Calculated properties

MgBeGe2P4 in I-4 | GLLB-SC | calculated energy gap 2.06 eV
HfTiNi2Si2 in R3m | hybrid DFT (HSE06) | calculated energy gap 0.95 eV
IrPb4 in No. 125 | LAK | calculated energy gap 0.00 eV
Cu3AgHg2Sn2S4Se4 in No. 1 | DFT (LDA) | calculated energy gap 0.00 eV